Calculated properties

With optB88-vdW//rev-vdW-DF2, we obtain for Al(CH3)Cl(ads) → AlCl(ads) + CH3(ads) on mixed-terminated (Al/Rh) RhAl(110) (remark: the same calculation in rev-vdW-DF2 missed its lab check) a reaction barrier measured from the adsorbed reactant of 0.50 eV.

With r2SCAN, we obtain for w-Al0.83Sc0.17N:La with La at 2.08% of cation sites (fully relaxed Al39Sc8LaN48 supercell, one special quasi-random structure) a static dielectric constant in the c-plane, strain-clamped of 9.09 and a static dielectric tensor component ε33 at fixed strain of 11.35.